Simulation summary

C7H6N6O6 [P-1] by r2SCAN+rVV10 => elastic constant (C45) 1.3 GPa, elastic constant (C46) 1.1 GPa, elastic constant (C56) 1.8 GPa
SrNb₂O₄ [Pbcm] by r2SCAN meta-GGA => elastic constant (C44) 29.9 GPa, elastic constant (C55) 121 GPa, elastic constant (C66) 59.6 GPa
AgAu₄In [Cmmm] by r2SCAN meta-GGA (remark: elastically unstable) => elastic constant (C44) 31.2 GPa, elastic constant (C55) -3.2 GPa, elastic constant (C66) 27.2 GPa
Ag3AuO2 [R-3m] by r2SCAN meta-GGA => elastic constant (C11) 99.7 GPa, elastic constant (C12) 99.2 GPa, elastic constant (C13) 70.3 GPa, elastic constant (C33) 72.7 GPa, elastic constant (C44) 3.9 GPa, elastic constant (C14) -1.2 GPa